DFT results

r²SCAN on r²SCAN+rVV10 geometries predicts that a Cl atom (in a molecule with no bond to the surface; bonded to Si; one of 2 alike) of intact adsorbed SiMe2Cl2 on amorphous SiO2 with 4.1 OH groups/nm² (coverage = 0.69/nm2) (remark: one small patch, and a learned potential made the glass; the surface is metastable, as it has a lower form) has a Q_Bader of Cl (ground state) of -0.76 e, an atoms-in-molecules (AIM) charge on Cl with the core vacancy present and its charge counted of 0.01 e, an adsorbate Bader electron gain in the core-hole state (overstates charge transfer) of 0.05 and a spread of the Cl 2p3/2 initial-state shifts across like atoms (highest minus lowest) of 0.10 eV.
r²SCAN on r²SCAN+rVV10 geometries predicts that a Cl atom (bonded to Sn; Cl-Sn 2.33 Å; one of 3 alike) of intact adsorbed SnCl4 on Si(100)-(2×1) slab with one OH at the same end of every dimer in a row and one H at the opposite end (coverage = 0.85/nm2) (remark: the surface is metastable, as it has a lower form; at best metastable, as a reacted form is lower; less sure, as electrons probably drifted into a level that the hole pulls down) has an atoms-in-molecules (AIM) charge on Cl with the core vacancy present and its charge counted of 0.11 e and an adsorbate Bader electron gain in the core-hole state (overstates charge transfer) of 0.32.
r²SCAN on r²SCAN+rVV10 geometries gives a Cl atom (bonded to Si, and to Hf of the surface) of intact adsorbed SiMe3Cl on fluorinated monoclinic HfO2(001), with 7.6 bridging F per nm² (coverage 0.95 per nm²) (remark: one of several forms of this termination; the surface is metastable, as it has a lower form; at best metastable, as a reacted form is lower) a Q_Bader of Cl (ground state) of -0.74 e, an atoms-in-molecules (AIM) charge on Cl with the core vacancy present and its charge counted of -0.01 e and an adsorbate Bader electron gain in the core-hole state (overstates charge transfer) of 0.11.
r²SCAN on r²SCAN+rVV10 geometries gives a Cl atom (bonded to Al of the surface) of reacted Si2Cl6 (split into Cl4Si2 (on Al and N) and 2 × Cl (on Al)) on bare AlN(10-10) (coverage 1.08 per nm²) (remark: other products may be lower) a Q_Bader of Cl (ground state) of -0.83 e, an atoms-in-molecules (AIM) charge on Cl with the core vacancy present and its charge counted of -0.02 e and an adsorbate Bader electron gain in the core-hole state (overstates charge transfer) of 0.16.
r²SCAN on r²SCAN+rVV10 geometries gives a Cl atom (bonded to 2 In of the surface) of reacted SiMe3Cl (split into C3H9FSi (with F from the slab, with no bond to the surface) and Cl (on In)) on fluorinated bixbyite In2O3(111) surface (3.4 bridging F/nm²) (coverage = 0.56/nm2) (remark: other products may be lower) a Q_Bader of Cl (ground state) of -0.67 e, an atoms-in-molecules (AIM) charge on Cl with the core vacancy present and its charge counted of 0.03 e and an adsorbate Bader electron gain in the core-hole state (overstates charge transfer) of 0.28.
r²SCAN on r²SCAN+rVV10 geometries predicts that a Cl atom (in ClH2Si; bonded to Si, and to Cu of the surface) of reacted SiH2Cl2 (split into ClH2Si (on Cu) and Cl (on Cu)) on bare Cu(100) (coverage 0.99 per nm²) (remark: other products may be lower) has a Q_Bader of Cl (ground state) of -0.73 e, an atoms-in-molecules (AIM) charge on Cl with the core vacancy present and its charge counted of -0.10 e and an adsorbate Bader electron gain in the core-hole state (overstates charge transfer) of 0.64.
r²SCAN on r²SCAN+rVV10 geometries predicts that a Cl atom (in Cl2Si; bonded to Si, and to Al of the surface; Cl-Si 2.35 Å, Cl-surface Al 2.28 Å) of the adsorbed product of the step SiCl3* → SiCl2* + Cl* (earlier: Si2Cl6 dissociates at its bond to SiCl3; SiCl3 = trichlorosilyl) on clean (0001)-oriented α-Al2O3 surface (coverage = 0.73/nm2) (remark: the product may have lower forms) has a Q_Bader of Cl (ground state) of -0.75 e, an atoms-in-molecules (AIM) charge on Cl with the core vacancy present and its charge counted of 0.00 e and an adsorbate Bader electron gain in the core-hole state (overstates charge transfer) of 0.19.
r²SCAN on r²SCAN+rVV10 geometries gives a Cl atom (bonded to 2 Ga of the surface) of reacted SiH2Cl2 (split into SiH2 (on O) and 2 × Cl (on Ga)) on bare β-Ga2O3 (010) surface (coverage = 0.73/nm2) (remark: the surface is metastable, as it has a lower form; other products may be lower) a Q_Bader of Cl (ground state) of -0.55 e, an atoms-in-molecules (AIM) charge on Cl with the core vacancy present and its charge counted of 0.08 e and an adsorbate Bader electron gain in the core-hole state (overstates charge transfer) of 0.33.